Calculated properties

Co2MoN3 (Imm2, no. 44) by DFT (r2SCAN) → bulk modulus 147 GPa
O10RbV4 (Cmcm, no. 63) by DFT (r2SCAN) → bulk modulus 67 GPa
KTi3Mo10S26 (P-6) by DFT (r2SCAN) → bulk modulus 25 GPa
HfPd2Pt6 (P63/mcm, no. 193) by DFT (r2SCAN) → bulk modulus 240 GPa